interfacial diffusion of Si at the Ru(0001)/TiN(111) coincidence interface with N-terminated TiN, matched at 16:13 surface cells, rotated by 13.9°, TiN strained by 0.3% and 0.3%; PBEsol (remark: the same calculation in r2SCAN missed its lab check; an idealized interface); Si–V pair migration energy along [21̄1̄0] (Ru sites) 2.45 eV; Si–V pair migration energy along [011̄0] (Ru sites) 2.45 eV
Si diffusion in bulk hcp Ru; PBEsol (remark: the same calculation in r2SCAN missed its lab check); E_m(Si_Ru–V_Ru) 1.88 eV